Simulation summary

Compound  Symmetry  System  Method  Remark  DFT-RPBE adsorption energy E$_{ads}$ of H [eV]
Cs2Ag2ZrTe4  C222  (010) surface  RPBE  relaxed again to a volume 9% larger than its try's  1.44